Computed values

crystal & theory & remark & minimum adsorbate–surface B–Rh distance [Å] & minimum adsorbate–surface H–Rh distance [Å] & internal B-H bond length of the adsorbate [Å] & internal B-F bond length of the adsorbate [Å] \\
\hline
BH2F adsorbed on Rh(211) & rev-vdW-DF2 & some starts fell apart, so it may be short-lived & 2.08 & 1.67 & 1.47 & 1.33 \\